Calculated properties

diamond (carbon), Sn at a substitutional site next to Sn at a substitutional site by HSE06 hybrid DFT (remark: Sn_C–Sn_C(0) may not be converged) → complex binding energy (energy cost of separating the pair) for Sn_C⁰ + Sn_C⁰ ⇌ (Sn_C-Sn_C)⁰ -4.51 eV
tetragonal PdTiO4 (palladium titanium oxide) [I41md], Ni on the Ti site by r2SCAN with HSE06 band edges (remark: further charges may be stable) → unpaired electron number in the q = 0 state 0.00, unpaired electron number in the q = -2 state 2
tetragonal germanium ditelluride (GeTe2) [I-42d], (001) surface plane, outermost layer Ge, subsurface 2 Te, from the bulk band edges by HSE06 hybrid DFT → ionization potential 5.47 eV
CaGaN [P4/nmm], dilute Nb solute by r2SCAN meta-GGA (remark: it replaces Ca) → solution energy at the solubility limit 0.99 eV, solute relaxation volume -14.8 Å³ per solute atom